Tl3Cu2PdBr8 (P-3m1) / r2SCAN+rVV10 / Cu local moment 0.03 μB / Pd local moment 0.28 μB
RaCo2(PO4)2 (R-3) / r2SCAN+U / Co local moment 2.63 μB
SrAlPuO6 (P-31c) / r²SCAN / Pu local moment 1.17 μB / O local moment -0.06 μB
CsAgScCl6 (C2) / r2SCAN+rVV10 / Ag local moment 0.39 μB